DFT results

Task: estimate the optB88-vdW//rev-vdW-DF2 result for an adlayer of acac on Ru(10-11) (0.93 nm² cell, acac: acetylacetonate) (remark: not checked against measurements; at best metastable in rev-vdW-DF2; a forced packing, past saturation).
Answer: ΔE_f per adsorbate at θ = 5.4 nm⁻² (ref. CH₄(g), H₂O(g), H₂(g)) 5.01 eV

Q: What does RPBE//rev-vdW-DF2 give for CHC/NbSi₂(101̄2) adlayer system with Si termination (1.53 nm² of surface per periodic cell) (remark: not checked against measurements; the surface itself rearranges; at best metastable in rev-vdW-DF2)?
A: The adsorbate formation energy averaged over the layer, 12.4 nm⁻², with chemical potentials set by CH₄(g) and H₂(g) is 4.13 eV.

Q: What does r²SCAN+rVV10//rev-vdW-DF2 give for an adlayer of atomic N on Si-terminated C54-TiSi2(111) (1.36 nm² cell) (remark: not checked against measurements; the surface itself rearranges; at best metastable in rev-vdW-DF2; lies above a mixture of thinner and denser layers in rev-vdW-DF2)?
A: The integral formation energy per adsorbate at 11.0 nm⁻², referred to gaseous N₂ is -1.26 eV.

Q: What does RPBE//rev-vdW-DF2 give for an adlayer of NiCp on Ni(111) (1.32 nm² cell) (remark: not checked against measurements; lies above a mixture of thinner and denser layers in rev-vdW-DF2)?
A: The mean reaction energy per adsorbate for forming the adlayer from Ni(s), CH₄(g) and H₂(g), at 2.3 nm⁻² is 6.93 eV.

Q: What does optB88-vdW//rev-vdW-DF2 give for the Rh(111) surface covered with Me-amd ligands (1.01 nm² cell, Me-amd: N,N'-dimethylacetamidinate) (remark: not checked against measurements; the surface itself rearranges; at best metastable in rev-vdW-DF2; a forced packing, past saturation)?
A: The ΔE_f per adsorbate at θ = 5.0 nm⁻² (ref. CH₄(g), NH₃(g), H₂(g)) is 4.75 eV.

Q: What does r²SCAN+rVV10//rev-vdW-DF2 give for atomic P adlayer on Al-terminated θ-CuAl₂(001) (1.46 nm² of surface per periodic cell) (remark: not checked against measurements; the surface itself rearranges; may be far too high, as forms that rebuild the surface were set aside)?
A: The adsorbate formation energy averaged over the layer, 10.9 nm⁻², with chemical potentials set by PH₃(g) and H₂(g) is -0.64 eV and the adsorbate formation energy averaged over the layer, 13.7 nm⁻², with chemical potentials set by PH₃(g) and H₂(g) is -0.38 eV.

Task: estimate the RPBE//rev-vdW-DF2 result for an adlayer of atomic Br on Si-terminated tetragonal MoSi2(112) (1.24 nm² cell) (remark: not checked against measurements; the surface itself rearranges).
Answer: integral formation energy per adsorbate at 6.5 nm⁻², referred to gaseous Br₂ -1.32 eV, integral formation energy per adsorbate at 8.1 nm⁻², referred to gaseous Br₂ -1.08 eV and integral formation energy per adsorbate at 9.7 nm⁻², referred to gaseous Br₂ -0.83 eV

Q: What does RPBE//rev-vdW-DF2 give for an adlayer of EtCp on Ni/Si-terminated NiSi(010) (axes b < a < c) (1.16 nm² of surface per periodic cell) (remark: not checked against measurements)?
A: The adsorbate formation energy averaged over the layer, 0.9 nm⁻², with chemical potentials set by CH₄(g) and H₂(g) is 7.47 eV, the adsorbate formation energy averaged over the layer, 1.7 nm⁻², with chemical potentials set by CH₄(g) and H₂(g) is 7.71 eV, the adsorbate formation energy averaged over the layer, 2.6 nm⁻², with chemical potentials set by CH₄(g) and H₂(g) is 7.91 eV, the adsorbate formation energy averaged over the layer, 3.5 nm⁻², with chemical potentials set by CH₄(g) and H₂(g) is 8.36 eV and the adsorbate formation energy averaged over the layer, 4.3 nm⁻², with chemical potentials set by CH₄(g) and H₂(g) is 8.92 eV.

Task: estimate the r²SCAN+rVV10//rev-vdW-DF2 result for bromine adatom layer on the silicon-terminated TaSi₂(101̄2) surface (1.53 nm² of surface per periodic cell) (remark: not checked against measurements; the surface itself rearranges; may be far too high, as forms that rebuild the surface were set aside).
Answer: integral formation energy per adsorbate at 9.8 nm⁻², referred to gaseous Br₂ -1.57 eV and integral formation energy per adsorbate at 10.5 nm⁻², referred to gaseous Br₂ -1.48 eV

Task: estimate the optB88-vdW//rev-vdW-DF2 result for CH* on Mo(110) (1.12 nm² of surface per periodic cell).
Answer: adsorbate formation energy averaged over the layer, 0.9 nm⁻², with chemical potentials set by CH₄(g) and H₂(g) 0.21 eV, adsorbate formation energy averaged over the layer, 3.6 nm⁻², with chemical potentials set by CH₄(g) and H₂(g) 0.16 eV, adsorbate formation energy averaged over the layer, 5.3 nm⁻², with chemical potentials set by CH₄(g) and H₂(g) 0.35 eV, adsorbate formation energy averaged over the layer, 7.1 nm⁻², with chemical potentials set by CH₄(g) and H₂(g) 0.43 eV, adsorbate formation energy averaged over the layer, 8.9 nm⁻², with chemical potentials set by CH₄(g) and H₂(g) 0.58 eV and adsorbate formation energy averaged over the layer, 10.7 nm⁻², with chemical potentials set by CH₄(g) and H₂(g) 0.71 eV

Q: What does r²SCAN+rVV10//rev-vdW-DF2 give for an adlayer of atomic N on Co/Si-terminated CoSi2(110) (1.21 nm² cell) (remark: not checked against measurements; the surface itself rearranges; lies above a mixture of thinner and denser layers in rev-vdW-DF2; may be too high, as it was run without spin; may be far too high, as forms that rebuild the surface were set aside)?
A: The integral formation energy per adsorbate at 9.9 nm⁻², referred to gaseous N₂ is -0.65 eV.

Q: What does r²SCAN+rVV10//rev-vdW-DF2 give for a C5H5 adsorbate layer on CoAl(110) terminated by both Al and Co (0.91 nm² of surface per periodic cell) (remark: not checked against measurements; at best metastable in rev-vdW-DF2; a forced packing, past saturation; the slab's lower magnetic state isn't used)?
A: The adsorbate formation energy averaged over the layer, 5.5 nm⁻², with chemical potentials set by CH₄(g) and H₂(g) is 6.60 eV.

Q: What does optB88-vdW//rev-vdW-DF2 give for an adlayer of TiCp on Si-terminated TiSi(210) (axes b < c < a) (0.97 nm² of surface per periodic cell) (remark: not checked against measurements; the program warned about an electronic state)?
A: The mean reaction energy per adsorbate for forming the adlayer from Ti(s), CH₄(g) and H₂(g), at 3.1 nm⁻² is 4.13 eV.

Task: estimate the optB88-vdW//rev-vdW-DF2 result for OH* on Pt(111) (1.29 nm² of surface per periodic cell) (remark: at best metastable in rev-vdW-DF2).
Answer: adsorbate formation energy averaged over the layer, 7.0 nm⁻², with chemical potentials set by H₂O(g) and H₂(g) 0.42 eV and adsorbate formation energy averaged over the layer, 15.5 nm⁻², with chemical potentials set by H₂O(g) and H₂(g) 0.56 eV

Task: estimate the RPBE//rev-vdW-DF2 result for SiH* on Ir(211) (1.09 nm² of surface per periodic cell) (remark: lies above a mixture of thinner and denser layers in rev-vdW-DF2).
Answer: adsorbate formation energy averaged over the layer, 12.8 nm⁻², with chemical potentials set by SiH₄(g) and H₂(g) -1.10 eV

Task: estimate the rev-vdW-DF2 result for an adlayer of NH2 on Al-terminated Al3Ti(110) (1.4 nm² cell) (remark: not checked against measurements; the surface itself rearranges; may be far too high, as forms that rebuild the surface were set aside).
Answer: adsorbate formation energy averaged over the layer, 12.9 nm⁻², with chemical potentials set by NH₃(g) and H₂(g) -0.70 eV and adsorbate formation energy averaged over the layer, 15.0 nm⁻², with chemical potentials set by NH₃(g) and H₂(g) -0.39 eV

Task: estimate the RPBE//rev-vdW-DF2 result for δ-Ni₂Si(100) slab (cell axes b < a < c) with Ni termination and a SiCl adsorbate layer (1.05 nm² of surface per periodic cell) (remark: not checked against measurements; at best metastable in rev-vdW-DF2).
Answer: ΔE_f per adsorbate at θ = 11.5 nm⁻² (ref. SiH₄(g), HCl(g), H₂(g)) -0.50 eV

Q: What does RPBE//rev-vdW-DF2 give for an adlayer of atomic Cl on Si-terminated ZrSi2(021) (axes c < a < b) (0.92 nm² cell) (remark: not checked against measurements; the surface itself rearranges; lies above a mixture of thinner and denser layers in rev-vdW-DF2)?
A: The integral formation energy per adsorbate at 7.6 nm⁻², referred to gaseous Cl₂ is -1.68 eV.

Q: What does RPBE//rev-vdW-DF2 give for CH₂CHCH₂-covered Si-terminated MnP-type RhSi(011) (cell setting b < a < c) (1.58 nm² of surface per periodic cell) (remark: not checked against measurements)?
A: The adsorbate formation energy averaged over the layer, 6.3 nm⁻², with chemical potentials set by CH₄(g) and H₂(g) is 3.84 eV and the adsorbate formation energy averaged over the layer, 7.6 nm⁻², with chemical potentials set by CH₄(g) and H₂(g) is 4.28 eV.

Q: What does rev-vdW-DF2 give for an adlayer of NH2 on Al-terminated γ-TiAl(110) (1.37 nm² cell) (remark: not checked against measurements)?
A: The adsorbate formation energy averaged over the layer, 0.7 nm⁻², with chemical potentials set by NH₃(g) and H₂(g) is -1.01 eV, the adsorbate formation energy averaged over the layer, 2.9 nm⁻², with chemical potentials set by NH₃(g) and H₂(g) is -0.91 eV, the adsorbate formation energy averaged over the layer, 4.4 nm⁻², with chemical potentials set by NH₃(g) and H₂(g) is -0.86 eV and the adsorbate formation energy averaged over the layer, 10.2 nm⁻², with chemical potentials set by NH₃(g) and H₂(g) is -0.70 eV.

Q: What does RPBE//rev-vdW-DF2 give for an adlayer of atomic Mo on Mo/N-terminated β-Mo2N(001) (1.08 nm² of surface per periodic cell) (remark: not checked against measurements; the surface itself rearranges; at best metastable in rev-vdW-DF2; lies above a mixture of thinner and denser layers in rev-vdW-DF2)?
A: The adsorbate formation energy averaged over the layer, 9.3 nm⁻², taking Mo(s) as the zero of energy for Mo is 1.00 eV.

Task: estimate the RPBE//rev-vdW-DF2 result for an adlayer of atomic C on Ru/Si-terminated CsCl-type RuSi(110) (0.97 nm² cell) (remark: not checked against measurements; the surface itself rearranges; at best metastable in rev-vdW-DF2).
Answer: adsorbate formation energy averaged over the layer, 14.4 nm⁻², with chemical potentials set by CH₄(g) and H₂(g) 3.17 eV

Q: What does rev-vdW-DF2 give for CN* on Co(0001) (0.85 nm² of surface per periodic cell) (remark: not checked against measurements; at best metastable in rev-vdW-DF2)?
A: The ΔE_f per adsorbate at θ = 10.6 nm⁻² (ref. CH₄(g), NH₃(g), H₂(g)) is 2.77 eV and the ΔE_f per adsorbate at θ = 11.8 nm⁻² (ref. CH₄(g), NH₃(g), H₂(g)) is 2.95 eV.